DFT results

| Compound | Symmetry | Method | Compression modulus [GPa] |
|---|---|---|---|
| LiMg₂Al₂VO₈ | Imm2 | r2SCAN+U | 99 |
| Na₃ScGe₂Se₆ | P-31c | r2SCAN+rVV10 | 36 |
| Rh₆GeAs₃ | P-6m2 | DFT (PBEsol) | 189 |
| Ca₃AsTe | I4/mmm | r2SCAN meta-GGA | 40 |
| Ti22N29 | C2/m | r2SCAN meta-GGA | 238 |
| SbBr3 | Pnma | r2SCAN+rVV10 | 10 |
| HgZn₄Te₅ | I-4 | r2SCAN meta-GGA | 48 |
| LiAlC | R-3m | r2SCAN meta-GGA | 112 |
| Ca₅Mg₄N₆ | C2/m | r2SCAN meta-GGA | 94 |
| Cs₂FeO₄ | Pnma | r2SCAN+U | 26 |
| Na6Mg7Pt16 | Fm-3m | r2SCAN meta-GGA | 83 |
| Os₃Ge₄As₃ | Im-3m | r2SCAN meta-GGA | 177 |
| ThCr2Si2-type BaRu2As2 | I4/mmm | r2SCAN meta-GGA | 85 |
| Nb6I13F | Cmc21 | r2SCAN+rVV10 | 16 |
| AgCu₂TaTe₂S₂ | P222 | r2SCAN meta-GGA | 32 |
| 12R-Cs₂NaCrF₆ | - | r2SCAN+U | 40 |